Calculated properties

With harmonic transition-state theory on optB88-vdW//rev-vdW-DF2, we obtain for SiHOH(a) → OH(a) + SiH(a) at the Si-terminated MoSi2(112) surface, tetragonal polymorph (remark: the same calculation in rev-vdW-DF2 missed its lab check on barriers; the surface itself rearranges) a log10 of the backward rate constant in s⁻¹ (300 °C, per site at unit coverages) of 6.9.
With harmonic transition-state theory on optB88-vdW//rev-vdW-DF2, we obtain for the TaN(10-11) surface reaction Ta(NH3)F5* → Ta(NH2)F5* + H* (ε phase, N-terminated slab) (remark: the same calculation in rev-vdW-DF2 missed its lab check on barriers; a bond is so stretched that an adsorbate may be little more than its pieces; the barrier may be far too high, as the path may not begin at the reactant's lowest pose) a log10 of the backward rate constant in s⁻¹ (300 °C, per site at unit coverages) of -4.5.
With harmonic transition-state theory on rev-vdW-DF2, we obtain for the reaction Mo(C6H6)(NH3)* → Mo(NH3)* + C6H6* on Mo/N-terminated β-Mo2N(001) (remark: this method missed its lab check on barriers) a log10 of the backward rate constant in s⁻¹ (300 °C, per site at unit coverages) of 2.4.
With harmonic transition-state theory on RPBE//rev-vdW-DF2, we obtain for the reaction CH3CH(CH3)O* + NH3* → CH3CH(CH3)OH* + NH2* on N/Ti-terminated TiN(100) (remark: the saddle has no imaginary mode on a rigid slab; a lower minimum than the products' lies just after the saddle) a log10 of the backward rate constant in s⁻¹ (300 °C, per site at unit coverages) of 13.0.